Computed values

compound & space group & method & remark & energy of mixing from ZrNbSn2Te8 and ZrNbSn2Se8 in the Pm structure [meV/atom] \\
\hline
ZrNbSn2Te2Se6 & Pm & BEEF-vdW & doubtful: it includes the strain energy of another functional's geometry & -3.081 \\
ZrNbSn2Te4Se4 & Pm & LDA & doubtful: it includes the strain energy of another functional's geometry & -1.386 \\